Q: What does r2SCAN+rVV10 give for bilayer ZrNCl?
A: The work of adhesion is 0.242 J/m², the shear stiffness is 11.4 GPa/nm and the vertical distance between the layers' facing surface atoms is 3.011 Å.

Q: What does r2SCAN+rVV10 give for Sm2O2Te(101)/ZrSiO4(100)?
A: The interfacial work of separation is 0.95 J/m², the smallest cross-interface atomic separation is 1.91 Å and the interfacial dipole energy is -2.54 eV.